Simulation summary

Q: What does RPBE//rev-vdW-DF2 give for Mo(CH2CHCH2)Cp(CO)2 adsorbed on Mo(321) (remark: the same calculation in rev-vdW-DF2 missed its lab check on binding energies; some starts fell apart, so it may be short-lived)?
A: The harmonic Gibbs free energy of adsorption at 10 Pa and 200 °C is -0.97 eV, the harmonic Gibbs free energy of adsorption at 10 Pa and 300 °C is -0.62 eV and the harmonic Gibbs free energy of adsorption at 10 Pa and 400 °C is -0.28 eV.